Computed values

We ran DFT-LDA on CaCu$_{2}$Si in #166 and found that its electronic DOS in a window of about ±0.2 eV centered on the Fermi energy is 0.337 states/eV per atom and its average electron speed at the Fermi level is 6.880 10⁵ m/s.

When In-site Zn in LaNiIn in #157 (1 in every 9 substituted) is calculated with MACE-MPA-0 (machine-learned potential), the substitution energy is 0.4 eV.

We ran BEEF-vdW on a neutral Ga vacancy in LaNi3GaB in P-31m (36-atom cell) and found that its electronic DOS in a window of about ±0.4 eV centered on the Fermi energy is 0.579 states/eV per atom.

When the (100) surface of Ti$_{2}$VO$_{6}$ in #58 (4.7 Å thick) is calculated with GGA-PBEsol, the workfunction is 5.1 eV.

When a neutral Ni vacancy (site 1 of 2) in WNi3 in I4/mmm (36-atom cell, W-rich) is calculated with r²SCAN, the ΔE$_{f}$ is 1.7 eV.

We ran r2SCAN+SOC on Ti$_{3}$ZnC$_{2}$ MAX phase and found that its electronic DOS in a window of about ±0.4 eV centered on the Fermi energy is 0.434 states/eV per atom.

When calcium-intercalated graphite (CaC$_{6}$) is calculated with r²SCAN, the heat of formation is -0.2 eV per atom.

We ran GGA-PBEsol on the (11-20) surface of Co2MoSi3 in R3m (9.5 Å film) and found that its γ$_{surf}$ is 2.4 J m-2.

When a film, in (110) orientation, of VPd$_{2}$Cu (thickness ~8 Å, Au replacing the outermost Cu atoms) is calculated with SG4, the workfunction is 4.8 eV.

We ran DFT-LDA on the (001) surface of CoCu3Sn6 in P21/c (9.1 Å film) (remark: doubtful: it includes the strain energy of another functional's geometry) and found that its γ$_{surf}$ is 1.1 J m-2.

We ran DFT-LDA on Nb substituting for Bi in Bi2O2Te in I4/mmm (1 in 10) and found that its electronic DOS in a window of about ±0.4 eV centered on the Fermi energy is 0.257 states/eV per atom.

We ran GGA-PBEsol on Mn2FeCo5Ni12 in Pm and found that its heat of formation is 0.0 eV per atom.

When a neutral vacancy on the Se sublattice (site 1 of 6) in In$_{7}$GaTe$_{2}$Se$_{6}$ in #6 (supercell size: 32 atoms) is calculated with HISS, the computed maximum gap around the Fermi energy is 0.769 eV and the computed energy gap between occupied and unoccupied states is 0.769 eV.

When Sn substituting for Si (next to 4 Ni and 6 V) in VNiSi in P3m1 (1 in 12) is calculated with r²SCAN (remark: doubtful), the electronic DOS in a window of about ±0.4 eV centered on the Fermi energy is 0.534 states/eV per atom, the spin polarization around the Fermi energy is 22.28 %, the net spin magnetisation per cell is 7.751 μ_B and the maximum local spin moment is 1.240 μ_B.

We ran SevenNet-l3i5 (machine-learned potential) on the (11-20) surface of CsAgTeCl$_{6}$ in #149 (3.5 Å thick) and found that its γ$_{surf}$ is 0.1 J m-2.

We ran HSE on the (11-20) surface of Mg$_{4}$Pt$_{2}$GaGe in #187 (8.7 Å thick) and found that its electronic DOS in a window of about ±0.2 eV centered on the Fermi energy is 0.288 states/eV per atom.

We ran GGA-PBEsol on Hf2RhAl3 in R-3m and found that its bulk modulus is 150 GPa.

When a sheet of AgCoCl3 in Cmc21 (2 layers) is calculated with rVV10 (remark: not the ground state), the electron affinity χ is 5.8 eV.

We ran optB88-vdW on W$_{2}$Mo$_{3}$S$_{6}$Se$_{4}$ in #8 and found that its hole conductivity effective mass (directional harmonic mean) is 0.800 m0.

When Ge substituting for Si in RbAu3Si in R3 (1 in 7) is calculated with BLYP+D3 (remark: doubtful: it includes the strain energy of another functional's geometry), the substitution energy is 0.3 eV.

When Sr$_{2}$Pd$_{3}$AgBi$_{4}$ in #115 is calculated with HSEsol, the electronic DOS in a window of about ±0.4 eV centered on the Fermi energy is 0.378 states/eV per atom.

We ran vdW-DF3-opt1 on a film, in (100) orientation, of Pb$_{2}$SnS$_{3}$ (~8 Å thick ({110} of the parent cubic lattice)) and found that its ionization energy is 4.7 eV.

We ran GGA-PBEsol on Si-site Pd in diiron silicide in #164 (1 in every 12 substituted) and found that its electronic DOS in a window of about ±0.4 eV centered on the Fermi energy is 0.771 states/eV per atom, its spin polarization around the Fermi energy is 18.48 %, its net spin magnetisation per cell is 25.91 μ_B and its maximum local spin moment is 2.518 μ_B.

We ran HSE on Ti-site Hf (next to 3 C) in Ti$_{5}$Al$_{2}$C$_{2}$N in #166 (1 in every 20 substituted) and found that its electronic DOS in a window of about ±0.4 eV centered on the Fermi energy is 0.291 states/eV per atom.

We ran GGA-PBEsol on the (10-10) surface of MgSn$_{5}$ in #189 (14.8 Å thick) and found that its workfunction is 4.2 eV.

We ran HISS on the (010) surface of MgHgS2 in Cm (7.6 Å film) and found that its computed minimum vertical band gap is 3.031 eV.

We ran BEEF-vdW on the (110) surface of Sc5RuPd4 in P4/mmm (9.1 Å film) (remark: doubtful) and found that its electronic DOS in a window of about ±0.2 eV centered on the Fermi energy is 0.637 states/eV per atom.

We ran GGA-PBEsol on I-site Te in NbSe$_{2}$IBr in #2 (1 in every 6 substituted) (remark: doubtful: it includes the strain energy of another functional's geometry) and found that its substitution energy is 1.2 eV.

We ran GW (G0W0 from r2SCAN) on HfZr$_{2}$TiSe$_{8}$ in #156 and found that its computed maximum gap around the Fermi energy is 0.702 eV and its computed energy gap between occupied and unoccupied states is 0.702 eV.

When the (11-20) surface of ScInS$_{2}$ in #194 (9.2 Å thick) is calculated with AM05, the ionization energy is 4.0 eV.

When a neutral vacancy on the La sublattice (14-fold site) in La$_{6}$CoTe$_{2}$ in #157 (relative to the pure elements, supercell of 27 atoms) is calculated with r²SCAN, the ΔE$_{f}$ is 1.6 eV.

We ran GGA-PBEsol on Hf-site Nb in La$_{3}$HfBi$_{5}$ in #193 (1 in every 4 substituted) (remark: doubtful) and found that its electronic DOS in a window of about ±0.4 eV centered on the Fermi energy is 0.378 states/eV per atom.